Calculated properties

compound, symmetry, system, theory, remark, result
m-hafnium oxide, -, "Y incorporated on the Hf sublattice adjacent to Al incorporated on the Hf sublattice, charge -1, spin 1/2, about C1 symmetry, nucleus: O with 3 Hf at 2.10 to 2.15 Å and 1 O at 2.17 Å, 2.17 Å from the atom with the most spin", HSE06, this charge is never the stable one, ¹⁷O isotropic hyperfine coupling constant -71.8 MHz; anisotropic part b of the ¹⁷O hyperfine interaction (A∥ = a_iso + 2b) -70.9 MHz; e²qQ/h for ¹⁷O -6.06 MHz; EFG asymmetry parameter η 0.25; local spin population from Voronoi analysis 0.429 electrons; s-orbital spin population in the atom's PAW sphere 0.012 electrons
rhombohedral lanthanum aluminate, -, "O vacancy adjacent to N incorporated on the O sublattice, charge +3, atom: O with 1 N at 1.64 Å, 1 Al at 1.84 Å and 3 La at 2.43 to 3.23 Å, 1.6 Å from the defect", HSE06 ΔSCF on r2SCAN geometries, such values missed their lab check, O 1s core-level shift (CLS) referenced to the ideal bulk crystal 2.31 eV
non-crystalline Al2O3 carrying 7.2 fluorine atoms per nm² of surface, -, "N atom (bonded to 2 C and Si, and to Al of the surface; N-C 1.50 Å, N-Si 1.82 Å, N-surface Al 2.10 Å) of intact adsorbed SiMe2(NMe2)2, coverage 0.90 per nm²", PBEsol ΔSCF on r2SCAN+rVV10 geometries, "not checked against measurements; one small patch, and a learned potential made the glass; the surface is metastable, as it has a lower form", N 1s core-electron binding energy shift (ΔCEBE) from N with 2 C and one Si as bonded neighbors in an isolated Me2Si(NMe2)2 molecule 2.85 eV
O diffusion away from the bulk at the Si-terminated PtSi(011) surface, -, "axes b < a < c, the most weakly bound atom of an adsorbed layer of 5.1 O atoms/nm² (4 per cell), with the others left on the surface, from its most stable site up to 2.37 Å deep to that on the surface", rev-vdW-DF2, "not checked against measurements; the layer reconstructs the surface, and other reconstructions may be lower; a whole plane shifted sideways, so it may depend on the slab's size; metastable, as a structure with a displaced host atom lies over 1 eV lower; only for the fall into a nearer minimum, so the whole way out may be far slower; rough, as the saddle is mainly a motion of other atoms; the saddle leads to a state with a displaced host atom", attempt frequency ν0 (T = 300 °C) 6.3e+12 s⁻¹
β-Si3N4(0001) surface terminated with 6.0 NH2 and 6.0 NH per nm², -, "band of the Si-N stretch of NH2 bonded to Si (mixed with the motion of the slab's own bonds; the higher in wavenumber of 2 such; 2 modes per cell) at the reacting site before the step N-H* + N-Hf(NH2)3* → (N)2Hf(NH2)2* + NH3 (earlier: HfCl4 binds at N-H and loses Cl as HCl, then NH3 replaces the grafted group's Cl with NH2, releasing HCl (three times)), 1.5 nm² cell", PBEsol, -, d_avg of the bonds involved in the stretching mode 1.732 angstrom
a-InGaZnO4 terminated by OH at an areal density of 6.9 nm⁻², -, "band of the bend of OH bonded to Ga and In (mixed with the scissor of SiH2 bonded to two O; the 2nd highest in wavenumber of 5 such; one mode per cell) at the reacting site after the step O-SiH2(NEt2)* + H2O → O-SiH2(OH)* + HNEt2 (earlier: SiH2(NEt2)2 binds at O-H and loses NEt2 as HNEt2), 1.2 nm² cell", PBEsol, "such values missed their lab check in r2SCAN+rVV10; one small patch, and a learned potential made the glass; the product may have lower forms", harmonic frequency 928 1/cm
a-In-Zn-O (cation ratio In:Zn = 1:2), -, "O atom (neighbours Zn at 1.97 Å (which has 4 O), Zn at 2.08 Å (5 O), In at 2.17 Å (6 O), Zn at 2.37 Å (4 O); 2.57 Å from the defect) at interstitial H (charge -1; as H on metal; nearest metals Zn at 1.6 Å, In at 1.8 Å, Zn at 2.3 Å, Zn at 3.3 Å and In at 3.4 Å)", LAK on r2SCAN geometries, such values missed their lab check; a learned potential made the glass; usually not the lowest form at this charge, ¹⁷O quadrupole coupling constant (C_Q) -2.91 MHz; EFG asymmetry parameter η 0.81
"hydroxylated hexagonal La2O3(0001), with 10.0 OH per nm²", -, "surface O atom (bonded to H and La, and to Al of the adsorbate; 1.1 Å above the adsorbate-free surface's top heavy atom) beside the adsorbed product of the step O-H* + O-AlMe(OiPr)* → (O)2Al(OiPr)* + CH4 (earlier: AlMe2(OiPr) monomer binds at O-H and loses Me as CH4), coverage 0.83 per nm²", r2SCAN ΔSCF on r2SCAN+rVV10 geometries, "its lab check passed, but had no case like this; one of several forms of this termination; the surface is metastable, as it has a lower form; the product may have lower forms; a little less sure, as it converged slowly", BE(O 1s) relative to E_vac of the surface prior to adsorption (single-line experimental calibration) 535.64 eV
Cl at the coincidence interface of Ru(0001) with Ti(0001), -, "one solute atom per 1.01 nm², matched at 16:13 surface cells, rotated by 13.9°, Ti strained by 2.2% and 2.2%", r2SCAN, "not checked against measurements; an idealized interface, with no sites tried inside the Ti; a lower structure may exist; a lower, rearranged form isn't counted; the conductor would break within itself first", free-surface segregation energy of a solute from a substitutional site in bulk Ru to the Ru fracture surface (negative if bound) -6.40 eV
heavily Mo-doped In2O3 (Ia-3) with 1.56% substitution on the In sublattice (4.8×10²⁰ cm⁻³), -, "periodic array of neutral dopants, site beside 6 O, at the undoped r2SCAN lattice, site symmetry -3, no spin-orbit coupling", TASK on r2SCAN geometries, "not checked against measurements; another form is close in energy, and other methods may prefer it; dopant states pin the Fermi level, so the carrier count is an estimate", "ratio of doped to pristine conduction band velocity where EF would lie with one electron per dopant, corrected for the array's zone folding 0.98; unfolded conduction-band spectral weight at the Fermi level expected for one electron per dopant 98 %; relative Mo weight in conduction-band states at the one-electron-per-dopant filling level 0.8 %; projected weight of the undoped conduction band on the atom to be replaced, at the level one electron per dopant would reach 0.9 %"
Si–Si bond oxidation in SiH(SiH3)(OH)-SiH3 (Si cluster model) by aqueous ClO⁻, -, "3 further explicit waters, etchant at 1 mol/L, a second alternative to the lowest path found, multistep oxidation", ωB97M-V/C-PCM//B3LYP-D4, "this method missed its lab check; only the oxidant's O transfer was searched, and its Cl transfer may be much faster", Gibbs energy of activation at 25 °C taken as the largest increase from the reactants or any preceding minimum 43.6 kJ/mol
beta-Ga2O3, C2/m, "Be on Ga's site next to interstitial Li, charge +1, spin 1/2, on the Ga site with 4 O at a mean 1.84 Å, about Cs symmetry, nucleus: Ga with 4 O at 1.82 to 1.89 Å, 4.25 Å from the atom with the most spin, mean of 2 alike", HSE06, -, ⁶⁹Ga quadrupole coupling constant 20.7 MHz; EFG asymmetry parameter η 0.39; local spin population from Voronoi analysis 0.001 electrons; p-orbital spin population in the atom's PAW sphere 0.001 electrons; d-projected spin magnetization within the atom's PAW sphere 0.001 electrons
"aqueous conversion of [Cu(NH3)(H2O)5]³⁺ (octahedral, triplet) to [Cu(NH3)(H2O)5]³⁺ (octahedral, singlet)", -, -, PBE0-D3(BJ)/SMD//B3LYP-D4 with no outer waters, not checked against measurements, standard-state Gibbs free energy change (25 °C) 55.9 kJ/mol
clean Mo(110) surface, -, "band of the antisymmetric C-H stretch of CH3 bonded to N (2 modes per cell) at the reacting site after the step NMe2* → MeN=CH2* + H* (earlier: NMe2 is adsorbed alone), 1.1 nm² cell", rev-vdW-DF2, such values missed their lab check in r2SCAN+rVV10; the product may have lower forms, intensity-weighted harmonic frequency ΣI_iω_i/ΣI_i 2985 1/cm
single tungsten adatom on Ru(0001) whose surface layer is a quarter Ga, -, -, PBEsol, not checked against measurements; the added element's arrangement is assumed, hopping diffusion barrier E_hop along the lowest-barrier direction 1.422 eV
(100) silicon with a 2×1 dimer reconstruction and every dimer atom singly Cl-terminated, -, "etch step (*Si)2(*SiCl)SiCl + ClF(g) → (*Si)2SiClF + *SiCl2 (ClF breaking the Si-Si dimer bond), 1.18 nm² cell", rev-vdW-DF2//r2SCAN+rVV10, not checked against measurements, reactant adsorption energy (negative if bound) -0.22 eV; product energy relative to the separated reactants at the best site found -3.66 eV
tetragonal SiO2 (silica), "P41212, tetragonal", "α-cristobalite structure, in tension along [001], other stresses relaxed", r2SCAN, -, "bond distance r_Si–O (bond with the largest elongation, ε_tensile = 0%) 1.614 angstrom; bond distance r_Si–O (bond with the largest elongation, ε_tensile = 1%) 1.614 angstrom; bond distance r_Si–O (bond with the largest elongation, ε_tensile = 2.5%) 1.613 angstrom"
a-In-Ga-O (cation ratio In:Ga = 3:1), -, "In atom (bonded to 5 O; to 6 O without the defect; 3.32 Å from the defect) at an O vacancy holding two H (charge 0; as two H on metals; the missing O was bonded to 3 In and 1 Ga; nearest metals In at 2.1 Å, Ga at 2.2 Å, In at 2.3 Å, In at 2.4 Å and In at 3.3 Å)", LAK on r2SCAN geometries, "such values missed their lab check, which had only other elements; a learned potential made the glass; the sign means little, as η is near 1", QCC C_Q for In-115 190 MHz
the reaction Ni(CH2CHCH2)(Cp)* → Ni(Cp)* + CH2CHCH2* on Si-terminated NiSi2(111) precovered with 5.2 I per nm², -, 1.15 nm² cell, rev-vdW-DF2, this method missed its lab check on clean surfaces' barriers; any barrier to entering the layer is left out, apparent activation energy relative to the gas-phase reactant -0.33 eV
dissociation of adsorbed O3 into O2* and O* on Ir(211) bearing 1.6 hexafluoroacetylacetonate per nm², -, "1.82 nm² cell, hfac: hexafluoroacetylacetonate", harmonic transition-state theory on RPBE//rev-vdW-DF2, "a stray imaginary mode, so a lower structure may lie near; no saddle was found on the path; may be too fast, as any rise to the separated fragments isn't counted", log10 of the reverse reaction rate per site in s⁻¹ at unit coverages and 300 °C -12.2
exit-channel complex of the protolysis HfH2I2(g) + H2(g) → HfH3I(g) + HI(g), -, singlet, ωB97X-D3(BJ), -, "S − ΣS(free reactants) at 298 K, 1 bar -102.2 J/(mol K); Hirshfeld fragment charge (first reactant) 0.11 e"
"Ge(111), with one H on each top Ge atom", -, "etch step (*Ge)GeH2Cl + H2O(g) → *GeH + GeH2Cl(OH)(g) (H2O breaking the last Ge-Ge back bond), 1.25 nm² cell", r2SCAN+rVV10, so low a frequency is only rough, lower limit for the imaginary reaction-coordinate frequency of the activated complex 98 1/cm
B3-type AlN with cation-site occupancies of 16.7% B and 16.7% Gd, -, "stress-free, one quasi-random Al32B8Gd8N48 cell", r2SCAN+rVV10, not checked against measurements, unit-cell dimension a 4.432 angstrom
homogeneous gas-phase protolytic reaction between WCl5F and HF producing WCl4F2 and HCl, -, -, PBE0-D3(BJ)//ωB97X-D3(BJ), the same calculation in ωB97M-V missed its lab check on activation energies, enthalpy of the singlet transition state relative to the separated reactants at 298 K 74.6 kJ/mol
amorphous In-Ga oxide (In:Ga = 1:2), -, "Ga atom (bonded to 5 O; 3.96 Å from the defect) at an O vacancy holding two H (charge 0; as two H on metals; the missing O was bonded to 3 Ga; nearest metals Ga at 1.9 Å, Ga at 2.3 Å, Ga at 2.7 Å, Ga at 3.0 Å and Ga at 3.3 Å)", r2SCAN, such values missed their lab check; a learned potential made the glass; includes a lasting rearrangement of the glass, C_Q(⁷¹Ga) -25.5 MHz; EFG asymmetry parameter η 0.40
F_O defect in a-In-Zn-O (In/Zn = 5/1), -, "at an O site originally bonded to In at 2.08 Å, In at 2.13 Å, In at 2.17 Å, In at 2.27 Å", DD-PBE0, a learned potential made the glass; not checked against measurements; one site in one model; includes a lasting rearrangement of the glass, "Fermi level, counted upwards from the conduction band minimum, at which the ion takes two electrons and parts into a neutral O vacancy and a distant ion (charge +1) 0.69 eV"
trigonal Pd2Al3, "P-3m1, trigonal", "freestanding (10-10) thin film (t = 1.9 nm), 16 atomic layers, both faces Al-terminated", PBEsol on rescaled r2SCAN geometries, this method missed its lab check on elements' work functions, work function 4.02 eV
the reaction Rh(acac)3* → Rh(CH3C(O)CHC(CH2)O)(acac)2* + H* on Rh(211) precovered with 5.6 O per nm², -, "1.78 nm² cell, acac: acetylacetonate", optB88-vdW//rev-vdW-DF2, the same calculation in rev-vdW-DF2 missed its lab check on clean surfaces' barriers, "ETS − EIS, with the adsorbed reactant as initial state 0.64 eV; TS energy shift, covered minus clean surface, gas-referenced 1.17 eV"
the gas-phase protolysis HfH(CH3O)3 + H2 → HfH2(CH3O)2 + CH3OH, -, -, transition-state theory with Eckart tunneling on CCSD(T)//ωB97X-D3(BJ), "the same calculation in ωB97M-V missed its lab check on rates; its basis overbinds saddles with such heavy atoms, so the barrier is probably too low", log₁₀ of the second-order rate constant (cm³ molecule⁻¹ s⁻¹) in the infinite-pressure limit at 100 °C -32.1; log₁₀ of the second-order rate constant (cm³ molecule⁻¹ s⁻¹) in the infinite-pressure limit at 200 °C -27.3; log₁₀ of the second-order rate constant (cm³ molecule⁻¹ s⁻¹) in the infinite-pressure limit at 300 °C -24.5; log₁₀ of the second-order rate constant (cm³ molecule⁻¹ s⁻¹) in the infinite-pressure limit at 400 °C -22.5
an extra Ni atom in amorphous GeS2, -, "charge +2, Fermi level at mid-gap, mean over cells' lowest sites", DD-PBE0 on r2SCAN geometries, not checked against measurements; a learned potential made the glass; the guest binds to a flaw of the glass in some cells, solution energy relative to an isolated Ni atom -2.39 eV
amorphous indium gallium zinc oxide with an atomic ratio of In:Ga:Zn = 4:1:1, -, "O atom (bonded to 2 In and 1 Ga at 1.84 to 2.17 Å) (the higher in coupling of 2 such), defect-free, quenched sample 6", HSE06 on r2SCAN geometries, such values missed their lab check; a learned potential made the glass, ¹⁷O quadrupole coupling constant (C_Q) 6.16 MHz
TiF3(OH)2²⁻ (aq), -, "trigonal bipyramidal, doublet", ωB97M-V/SMD//B3LYP-D4 with no outer waters, -, lowest Ti–F WBI 0.42; maximum Ti–F Wiberg bond index 0.59; Ti–hydroxido Wiberg BO 0.64